Calculated properties

GGA-PBEsol run on Sr2Pd (#225) (remark: doubtful: differences from other cells or methods may come from unequal k-meshes, smearings or other settings) finished: mean linear thermal expansion coefficient at 300 K = 18.58 10⁻⁶/K, mean Grüneisen parameter at 300 K = 1.382